Simulation summary

Calculations on the polar Pca2₁ phase of ZrO2 with 3.12 cat.% Ga and 3.12 cat.% V (unstressed, disorder represented by a single Zr30GaVO64 quasirandom cell) with LDA (remark: not checked against measurements) yield a unit-cell dimension a of 5.221 angstrom, a lattice constant b of 5.003 angstrom and a c-axis length of 5.022 angstrom. With r2SCAN+rVV10, we obtain for sodium and aluminum co-doped ZnO, rocksalt phase, at 8.33% and 8.33% of the cation sites, respectively (unstressed, disorder represented by a single Zn40Na4Al4O48 quasirandom cell) (remark: not checked against measurements) a unit-cell dimension a of 4.250 angstrom. Calculations on polar orthorhombic (Pca21) ZrO2 with Ge on 3.12% of the cation sites and Ce on 3.12% of the cation sites (stress-free, one quasi-random Zr30GeCeO64 cell) with HSE06 (remark: not checked against measurements) yield a unit-cell dimension a of 5.290 angstrom, a lattice constant b of 5.059 angstrom and a c-axis length of 5.089 angstrom. Calculations on rutile TiO2 with 1 Gd for Ti and 1 Ta for Ti in 16 formula units (lowest arrangement found, stress-free, space group Cm, the ideal rutile cell's axes a ≤ b) with r2SCAN+rVV10 (remark: not checked against measurements; the rutile cell can't hold a distortion that may lower it) yield a length of lattice vector a of 4.621 angstrom, a lattice parameter b of 4.621 angstrom, a cell length c of 3.002 angstrom, a volume per formula unit of 32.05 Å^3 and a maximum deviation from 90° of the angles between lattice vectors of 0.4 degrees. Calculations on perovskite-type CaTiO3 in which carbon replaces 1 of the titanium atoms in 8 formula units (relaxed to zero stress, space group P1, pseudocubic lattice a ≤ b ≤ c) with r2SCAN+rVV10 (remark: not checked against measurements) yield a length of lattice vector a of 3.804 angstrom, a lattice parameter b of 3.817 angstrom, a cell length c of 3.832 angstrom, a volume per formula unit of 55.61 Å^3, a mean metal–anion–metal bridging angle between octahedra of 152.1 degrees and a maximum deviation from 90° of the angles between lattice vectors of 1.7 degrees. Calculations on rock salt Al0.75Sc0.25N with As on 4.17% of the anion sites (unstressed, disorder represented by a single Al36Sc12N46As2 quasirandom cell) with r²SCAN (remark: not checked against measurements) yield a unit-cell dimension a of 4.241 angstrom. Calculations on layered hexagonal (held flat) AlN with Ca on 16.7% of the cation sites and Sn on 16.7% of the cation sites (stress-free, one quasi-random Al32Ca8Sn8N48 cell) with LDA (remark: not checked against measurements) yield a unit-cell dimension a of 3.449 angstrom and a c-axis length of 4.372 angstrom. Calculations on layered hexagonal GaN alloyed with Be and Sn (12.5% and 12.5% of the cation sublattice, respectively), flat layers imposed (unstressed, disorder represented by a single Ga36Be6Sn6N48 quasirandom cell) with PBEsol (remark: not checked against measurements) yield a unit-cell dimension a of 3.286 angstrom and a c-axis length of 4.846 angstrom. With PBEsol, we obtain for sphalerite-type ZnO with Co occupying 16.7% of the cation sublattice (unstressed, disorder represented by a single Zn40Co8O48 quasirandom cell) (remark: not checked against measurements; an electronic state is unsure) a unit-cell dimension a of 4.539 angstrom. Calculations on Ruddlesden-Popper Sr5Ti4O13 with 2 La for Sr and 2 Al for Ti in 2 formula units (lowest arrangement found, stress-free, space group P-1, the ideal Ruddlesden-Popper cell's axes a ≤ b) with r2SCAN+rVV10 (remark: not checked against measurements; its symmetry isn't settled) yield a length of lattice vector a of 3.863 angstrom, a lattice parameter b of 3.863 angstrom, a cell length c of 35.697 angstrom, a volume per formula unit of 266.41 Å^3 and a mean metal–anion–metal bridging angle between octahedra of 175.6 degrees. Calculations on Mg-doped, O-deficient Pca2_1 HfO2 with Mg on 3.12% of cation sites and O vacancies on 1.56% (charge-compensating) plus 1.56% (uncompensated) of the O sites (unstressed, disorder represented by a single Hf31MgO62 quasirandom cell) with r2SCAN+rVV10 (remark: not checked against measurements) yield a unit-cell dimension a of 5.218 angstrom, a lattice constant b of 5.011 angstrom and a c-axis length of 5.048 angstrom. Calculations on wurtzite AlN with Ca on 25% of the cation sites and Sn on 25% of the cation sites (stress-free, one quasi-random Al24Ca12Sn12N48 cell) with r2SCAN+rVV10 (remark: not checked against measurements) yield a unit-cell dimension a of 3.370 angstrom and a c-axis length of 5.315 angstrom.